First-principles data

V_In near the interface of coherently strained In₀.₅Ga₀.₅As on InP(001), 3.7 Å deep in InP, measured from interface 1, 4-fold coordinated by P / HSE06 hybrid DFT (remark: one site in one model; one charge is only metastable; the defect moves or rebonds away from this site; this method missed its lab check) / thermodynamic charge-state transition energy (+1/-3) from the valence band top of InP: 1.06 eV / thermodynamic transition level (+1/-3), energy below the conduction band edge of InP: 0.26 eV
MoF₆ on CH₃-covered, Si-terminated Mo₃Si(110) (CH₃ coverage 5.9 nm⁻²), 1.35 nm² surface supercell / rev-vdW-DF2 (remark: this method missed its lab check on clean surfaces; the layer rearranges into a higher form than its reference, and a lower one may exist) / E_ad (negative = bound): -1.60 eV / adsorption energy difference from the bare surface (positive if weaker): 0.37 eV
HfZrO4 in Pc, Ga on Hf's site next to Ta on Hf's site, polar orthorhombic phase, Hf and Zr in alternate (001) planes, charge -2, atom: Ta with 7 O at 1.90 to 2.17 Å, part of the defect / r²SCAN ΔSCF (remark: such values missed their lab check, which had only other elements; the frozen core may make Ta's shifts 10 to 20% too large; less sure, as charge may have moved towards the hole) / Ta 4f BE shift referenced to the tantalum-on-hafnium defect with charge +1: -1.66 eV / final-state screening term in ΔE_B(Ta 4f) relative to Ta_Hf(q = +1): -0.54 eV
a-In–Ga–Zn–O with cation ratio In:Ga:Zn = 2:1:3, O atom (bonded to 3 In and 1 Zn; 3.09 Å from the defect) at an O vacancy holding two H (charge 0; as two H on metals; the missing O was bonded to 2 In and 2 Zn; nearest metals In at 2.2 Å, In at 2.2 Å, Zn at 2.4 Å, Zn at 3.1 Å and Zn at 3.1 Å) / HSE06 on r²SCAN geometries (remark: such values missed their lab check; a learned potential made the glass) / ¹⁷O quadrupole coupling constant (C_Q): 4.49 MHz
monoclinic HfO2 in P21/c, Al on Hf's site next to a vacancy of O, on the O site with 4 Hf neighbours at a mean 2.20 Å, net spin 0 μB at charge -1 and 1 μB at charge -2 / HISS (remark: the pair isn't bound at some charges) / configuration coordinate displacement ΔQ for the -1/-2 transition: 2.46 amu^½ Å / maximum ionic displacement between the -1 and -2 charge states: 0.17 Å
amorphous In-Ga-Zn oxide (In:Ga:Zn = 3:1:2), O atom (bonded to 2 In and 2 Zn; 3.26 Å from the defect) at an O vacancy (charge 0; the missing O was bonded to 3 In and 1 Ga; nearest metals In at 1.9 Å, In at 2.1 Å, In at 2.3 Å, Ga at 2.9 Å and Zn at 3.3 Å) / LAK on r²SCAN geometries (remark: such values missed their lab check; a learned potential made the glass) / ¹⁷O quadrupole coupling constant (C_Q): 1.70 MHz
clean rutile SnO₂(110), ordered monolayer of the carboxylic acid C13H10O2 (R-COOH → RCOO* + H*, R = biphenyl-4-yl, H* on a surface anion), surface density 3.11 molecules per nm², 2 in each cell / rev-vdW-DF2 (remark: this kind of calculation missed its lab check; sensitive to the slab's thickness; such tilts were far too large) / average chain tilt angle with respect to the surface normal: 42 deg
ordered AlSb₀.₁₂₅As₀.₈₇₅ in F4̄3m, No. 216, chromium at an interstitial site, ordered phase of the alloy / r²SCAN with HSE06 band edges (remark: a lower state may be missing; a further charge may be stable) / lowest thermodynamically stable charge state: 0.00 e
amorphous SiO₂ surface with an F coverage of 4.1 nm⁻², ligand transfer F* + CCl4 → Cl* + CFCl3, which hands Cl to a top Si atom (originally bonded to 3 O and 1 F), surface unit cell of 1.45 nm² / r²SCAN+rVV10 (remark: one patch of a glass that a learned potential made; the saddle covers only part of the step; the saddle may be that of another motion; the surface is metastable, as it has a lower form) / Cl-Si separation at the saddle point (bond formed in the reaction): 2.11 Å / C-F separation at the saddle point (bond formed in the reaction): 3.15 Å / C-Cl separation at the saddle point (bond broken in the reaction): 3.47 Å / F-Si separation at the saddle point (bond broken in the reaction): 1.71 Å / lower-bound estimate of the imaginary harmonic frequency at the transition state: 63 cm⁻¹
the reaction Rh(acac)(CO)2* → Rh(CH3C(O)CHC(CH2)O)(CO)2* + H* on Rh(211) precovered with 5.6 CH3 per nm², 1.78 nm² cell, acac: acetylacetonate / RPBE//rev-vdW-DF2 / apparent activation energy relative to the gas-phase reactant: 1.81 eV
the gas-phase ligand exchange Ir(Me-amd)(CO)2 + AlH3 → IrH(CO)2 + AlH2(Me-amd), Me-amd: N,N'-dimethylacetamidinate / r²SCAN-D4//ωB97X-D3(BJ) (remark: not checked against measurements; one step's saddle wasn't found in DFT; part of the path wasn't followed, so the barrier may be higher) / singlet TS enthalpy at 298 K with respect to the isolated reactants (step 1 of 2): -108.4 kJ mol⁻¹
Ir(111) with a quarter monolayer of O adsorbed at fcc hollows in a (2×2) pattern, N atom (bonded to 2 C and Ta; N-C 1.40 to 1.46 Å, N-Ta 2.07 Å; one of 3 alike) of intact adsorbed Ta(NMe2)5, adsorbate coverage of 0.98 per nm² / RPBE ΔSCF on r²SCAN+rVV10 geometries (remark: not checked against measurements; at best metastable, as a reacted form is lower) / core-level N 1s binding-energy shift (relative to N bonded to 2 C and Ta in gaseous Ta(NMe2)5, a mean over 3 such atoms, after adding the adsorbate-free surface's work function): 0.36 eV
a regular Ge-Ge bond near the interface of nitrided GeO2 on Ge(001), 1.1 Å into the Ge from interface 2 / TASK (remark: one site in one model; one charge is only metastable; the same calculation in HSE06 missed its lab check) / trap energy E_T − E_V for the +2/0 transition, referenced to the Ge valence band: -0.94 eV
C in Fd3̄m, No. 227, substitutional indium atom, charge 0, spin 1/2, about C3v symmetry, nucleus: C with 4 C at 1.52 to 1.55 Å, 2.27 Å from the atom with the most spin, mean of 3 alike / r²SCAN on HSE06 geometries (remark: in a test radical the isotropic part was over 25% off the all-electron value) / isotropic HFCC for ¹³C: 31.2 MHz / ¹³C anisotropic hyperfine parameter b (A∥ = a + 2b): 5.79 MHz
ordered Mg₀.₅Zn₀.₅O in Pmc2₁, No. 26, bismuth dopant on a magnesium site, ordered phase of the alloy / r²SCAN with HSE06 band edges (remark: a further charge may be stable) / maximum stable charge state: 1 e / lowest thermodynamically stable charge state: 0.00 e
bare (0001) β-Si₃N₄, F atom (in F2S; bonded to S; F-S 1.57 Å) of reacted SF6 (split into F2S (on N) and 4 × F (on Si)), adsorbate coverage of 0.67 per nm² / PBEsol ΔSCF on r²SCAN+rVV10 geometries (remark: not checked against measurements; the surface is metastable, as it has a lower form; other products may be lower) / F 1s binding energy shift relative to F bonded to S in gas-phase SF₆: -2.00 eV
amorphous In-Ga-Zn oxide (In:Ga:Zn = 2:1:1), Ga atom (neighbours O at 1.82, 1.84 and 1.90 Å; H at 1.60 Å; nearest metal Ga at 3.06 Å; 1.6 Å from the defect) at an O vacancy holding one H (charge -1; as H on metal; the missing O was bonded to 2 In and 1 Ga; nearest metals In at 2.0 Å, In at 2.1 Å, Ga at 2.1 Å, Zn at 2.7 Å and Zn at 3.2 Å) / r²SCAN ΔSCF (remark: not checked against measurements; a learned potential made the glass; it may ionize in a larger cell; metals trap two of the electrons, and in HSE06 such forms are almost never as stable as charge +1; without the cell's charged background, about 0.2 eV higher per unit of positive charge) / Ga 2p XPS binding energy shift vs. the mean over Ga atoms in the defect-free film: -0.26 eV
zinc-blende Si₀.₅Ge₀.₅ in F4̄3m, No. 216, germanium vacancy defect adjacent to a phosphorus dopant on a germanium site, ordered compound, not a random alloy, M_tot(q = +1) = 0 μB, M_tot(q = 0) = 1 μB, q = 0 in a local, not global, energy minimum / r2SCAN meta-GGA (remark: the same atoms are lower as another defect; such values missed their lab check) / emission bandwidth at 0 K for electron capture by a center of charge +1: 0.07 eV
cubic Y₂O₃, nitrogen dopant on an oxygen site adjacent to a calcium dopant on an yttrium site, -1 charge state, spin-1/2, at the Y site with 6 O neighbors at an average distance of 2.28 Å, near-C1 symmetry / DD-PBE0 on HSE06 geometries / total calcium spin population: 0.03 electrons / total nitrogen spin population: 0.88 electrons / total oxygen spin population: 0.09 electrons / total yttrium spin population: -0.01 electrons
indium zinc oxide (amorphous, 2 In per 1 Zn), O atom (bonded to 4 In at 2.07 to 2.27 Å), quenched structure 3, no defects / HSE06 on r²SCAN geometries (remark: such values missed their lab check; a learned potential made the glass) / ¹⁷O quadrupole coupling constant (C_Q): -2.57 MHz
AlN, titanium dopant on an aluminum site, orientation-averaged, defect charge -1, spin moment 2 μ_B, concentration 1·10²⁰ cm⁻³, neglecting scattering by free electrons and holes / r²SCAN + T-matrix and Boltzmann transport (remark: this method missed its lab check on dopants that give free carriers; leaves out scattering by the defect's spin or reorientation) / phonon thermal conductivity at room temperature with the defect's mass mismatch but unchanged force constants: 259 W m⁻¹ K⁻¹
Mn substituting for Al at the coincidence interface of RuAl(110) with N-terminated TiN(111), one solute atom per 1.64 nm², matched at 13:21 surface cells, rotated by 11.3°, TiN strained by 1.7% and -1.2% / DFT (PBEsol) (remark: the same calculation in r2SCAN missed its lab check; an idealized interface, with no sites tried inside the TiN) / Δ(2γ_int) per solute atom in the Rice-Wang model, solute on the TiN fracture surface (negative = embrittling): 1.03 eV
Si₃Ge (P-4m2) doped with antimony to 1.9×10²⁰ cm⁻³ (1.56% of the germanium sites), ordered alloy, neutral dopants in a periodic supercell, undoped r2SCAN lattice parameters, without SOC / TASK on r²SCAN geometries (remark: not checked against measurements) / cell volume times rms matrix element of the dopant potential between conduction states separated by 0.40 Å⁻¹ and lying 0.20 eV from the band edge: 54 eV Å³
InGaZnO4 in P2/m, Hf on In's site next to interstitial F, with its cations ordered, on the In site with 6 O neighbours at a mean 2.19 Å, net spin 0 μB at charge +2 and 1 μB at charge +1 / HISS (remark: the same atoms are lower as another defect; a lower electronic state was found; such values missed their lab check) / ΔE_rel at q = +2, initial geometry q = +1: 2.48 eV / S (q = +2, from the q = +1 geometry): 49 / effective phonon frequency ħΩ for charge state +2 in the +2/+1 configuration coordinate diagram: 49 meV / effective phonon frequency ħΩ for charge state +1 in the +2/+1 configuration coordinate diagram: 34 meV